With rev-vdW-DF2//r2SCAN+rVV10, we obtain for the reaction Ru(dmpd)* + H2 → RuH(dmpd)* + H* (with that H on an atom that held the fragment) on Cu2O(100) with 5.6 bridging OH per nm² (a model of copper's native oxide), carrying the product of O-H* + Ru(dmpd)2 → O-Ru(dmpd)* + Hdmpd (1.43 nm² cell) (remark: not checked against measurements; a higher saddle may lie on the way; an unconfirmed saddle; the precursor's own reaction is doubtful; the reference surface relaxed to a lower form) a transition-state energy (relative to the separated reactants) of 0.76 eV.

Calculations on the reaction HfCl4 → HfCl3* + Cl* at a full inhibitor layer of (dimethylamino)trimethylsilane (bound by SiMe3(NMe2) → SiC5H14N* + ½ H2; 2.0 per nm²) on bare Cu(100) (1.01 nm² cell, gas at 10 Pa) with transition-state theory on r2SCAN+rVV10 (remark: not checked against measurements; from a constrained structure, not a true saddle; the inhibitors move aside, over an unknown barrier; the top may be a constrained point on the way into the layer; with estimated vibrations) yield a log10 of the forward rate per site in s⁻¹, ignoring the reverse reaction (250 °C) of 0.9.